r2SCAN predicts that Mn2FeNiBe4 intermetallic (No. 123) has a net magnetization of 0.96 Bohr magnetons per atom. r2SCAN gives NaF3 (C2/m) an incompressibility of 28 GPa.